1. Hf$_{2}$CN in I4$_{1}$/amd, (1 0 1) surface plane, d$_{slab}$ = 8.1 Å: HSE WF 2.2 eV
2. Ce$_{2}$YCd$_{9}$ in Immm: r²SCAN (remark: doubtful: it includes the strain energy of another functional's geometry) formation energy per atom -0.3 eV atom⁻¹
3. LaCuCoP$_{2}$ in I$\bar{4}$m2: r²SCAN (remark: doubtful: it relaxed to a cell whose proportions differ from the given one's by over 8%) formation energy per atom -0.8 eV atom⁻¹
4. TiTaIr$_{2}$ in P4/mmm, niobium dopant on a tantalum site, sublattice concentration 1/8: r²SCAN lattice constant a 2.920 Å, lattice parameter c 7.191 Å, ⟨d$_{NN}$⟩ (dopant site, 12-fold coordination) 2.877 Å, atomic volume change ΔΩ/Ω$_{0}$ 0.029 %
5. Pb4SSe3 in C2/m, (010) surface, 4.3 Å film: HSE surface energy σ 0.2 J/m²
6. alpha-cristobalite germanium oxide, phosphorus dopant on an oxygen site, sublattice concentration 1/16: vdW-DF-cx total magnetization of the cell 1 μ_B, maximum local spin moment 0.774 μ_B
7. Cs2Bi2O5 in P1, N substituting for O (site 5 of 5), 10% N: GGA-PBEsol lattice constant a 5.961 Å, b-axis lattice constant 6.476 Å, lattice parameter c 7.135 Å, ⟨d$_{NN}$⟩ (dopant site, 2-fold coordination) 2.154 Å, atomic volume change ΔΩ/Ω$_{0}$ 1.211 %
8. La$_{3}$ScH$_{4}$I$_{8}$ in Imm2: r2SCAN+D3(BJ) volume per atom 29 A^3/atom
9. CuIn$_{4}$ in P4/nbm, (0 0 1) surface plane, d$_{slab}$ = 5.8 Å: r²SCAN mean density of states in a window of roughly ±0.2 eV centred on E$_{F}$ 0.437 states/eV per atom
10. PtCu$_{2}$ in I4$_{1}$/amd, (0 0 1) surface plane, d$_{slab}$ = 5.6 Å: HSE WF 5.3 eV
11. Rh$_{3}$PtAl$_{4}$ in P4/mmm, (1 1 0) surface plane, d$_{slab}$ = 4.1 Å: HSE (remark: doubtful: it includes the strain energy of another functional's geometry) surface energy σ 2.0 J/m²
12. Ta2TiC3 in P-3m1, N substituting for C (site 4 of 4), 1 in 24: SCAN+rVV10 mean density of states in a window of roughly ±0.4 eV centred on E$_{F}$ 0.274 states/eV per atom
13. PdAu$_{2}$Cu$_{2}$Zn$_{2}$ in C2/m, (0 0 1) surface plane, d$_{slab}$ = 18.8 Å: HSE mean density of states in a window of roughly ±0.2 eV centred on E$_{F}$ 0.214 states/eV per atom
14. NbMoS$_{2}$Se$_{2}$ in Pm, arsenic dopant on a selenium site (site 4 of 4), sublattice concentration 1/8: HSE06+D3(BJ) (remark: doubtful: this method may have relaxed the cell to another structure than the given one) mean density of states in a window of roughly ±0.4 eV centred on E$_{F}$ 0.258 states/eV per atom
15. IrGe$_{2}$ in Fm$\bar{3}$m, neutral iridium monovacancy, Ge-rich case, periodic cell with 24 atoms: GGA-PBEsol E$_{form}$ 1.2 eV
16. In$_{2}$GaBAs$_{4}$ in Pm, selenium dopant on an arsenic site (site 7 of 8), sublattice concentration 1/16: r²SCAN lattice constant a 7.032 Å, b-axis lattice constant 4.004 Å, lattice parameter c 13.37 Å, ⟨d$_{NN}$⟩ (dopant site, 4-fold coordination) 2.679 Å, atomic volume change ΔΩ/Ω$_{0}$ 0.945 %